| formula | functional | result |
|---|---|---|
| Imma Ca3GeO(110)/Cmc2_1 Ag2GeS3(010) heterointerface | r²SCAN+rVV10 with HSE06 band edges | valence band offset (film relative to the substrate) 1.12 eV; conduction band offset (film relative to the substrate) 0.11 eV |
| Pbca PdSe2(001)/Pnma LaYO3(100) heterointerface | r²SCAN+rVV10 with HSE06 band edges | valence band offset (film relative to the substrate) 2.08 eV |